Within r2SCAN meta-GGA, Ba3 O7 Ti2 (I4/mmm, #139) is found to have a ΔE_f of -3.33 eV per atom.
N3 Ti1 Y2 (I4/mmm, #139) was studied in r2SCAN meta-GGA, where its ΔE_f equals -1.77 eV per atom.
Ag5 Au5 Zn2 (C2/m, #12) was studied in r2SCAN meta-GGA, where its ΔE_f equals -0.10 eV per atom.
Within r2SCAN meta-GGA, aragonite-type lanthanum borate is found to have a ΔE_f of -3.34 eV per atom.
Within r2SCAN meta-GGA, Nb2 Si1 (I4/mcm, #140) is found to have a ΔE_f of -0.63 eV per atom.
Sr5(AsO4)3F apatite was studied in r2SCAN meta-GGA, where its ΔE_f equals -2.66 eV per atom.
Al1 Co2 Hf1 (Fm-3m, #225) was studied in r2SCAN meta-GGA, where its ΔE_f equals -0.57 eV per atom.
In2 S1 Se2 (P61, #169) was studied in r2SCAN meta-GGA, where its ΔE_f equals -0.70 eV per atom.
Within r²SCAN+rVV10, Al4 C4 Ge1 (P63mc, #186) is found to have a ΔE_f of -0.06 eV per atom.
Within r²SCAN+rVV10, CsAg3Se2 (C2/m) is found to have a ΔE_f of -0.53 eV per atom.
β-vanadium(IV) oxide sulfate was studied in r²SCAN+rVV10, where its ΔE_f equals -1.97 eV per atom. Experimentally, VO(SO4) (phase not stated) has a formation enthalpy of -1309 kJ/mol (298 K).
Within r2SCAN meta-GGA, Fe7Co4Ga (P-1) is found to have a ΔE_f of -0.14 eV per atom.
O1 Sr2 Te1 (P4/nmm, #129) was studied in HSEsol, where its ΔE_f equals -2.16 eV per atom.
Hf1 P1 Ta2 (Cmcm, #63) was studied in r2SCAN meta-GGA, where its ΔE_f equals -0.80 eV per atom.
Within r2SCAN meta-GGA, B4 Rh6 Sr1 (P6/mmm, #191) is found to have a ΔE_f of -0.47 eV per atom.
Within r2SCAN meta-GGA, Dy1 Nb2 O8 Rb3 (P-3m1, #164) is found to have a ΔE_f of -2.84 eV per atom.